Calculated properties

* SrNiReO₆ (C2): r²SCAN+U shifted to the HSE06 gap refractive index at long wavelengths 2.26, electronic permittivity 5.12, refractive index at 589 nm 2.41, birefringence at long wavelengths 0.265, birefringence at 589 nm 0.353, Abbe number 9.6
* CaMoSiO₅ (C2/c): r²SCAN+U shifted to the HSE06 gap refractive index at long wavelengths 2.21, electronic permittivity 4.87, refractive index at 589 nm 1.57, birefringence at long wavelengths 0.784, birefringence at 589 nm 0.871, onset of direct absorption at 1 per μm 1.53 eV
* Na₂ZrGeTe₄ (P2/m): r²SCAN+rVV10 shifted to the HSE06 gap refractive index at long wavelengths 3.59, electronic permittivity 12.9, refractive index at 589 nm 2.60, birefringence at long wavelengths 0.998, birefringence at 589 nm 1.172, onset of direct absorption at 1 per μm 1.15 eV
* Ba₅GaRh₂O₁₁ (Pnma): r²SCAN shifted to the HSE06 gap refractive index at long wavelengths 2.69, electronic permittivity 7.26, birefringence at long wavelengths 0.455, birefringence at 589 nm 1.222, onset of direct absorption at 1 per μm 1.20 eV, calculated onset above band gap 0.12 eV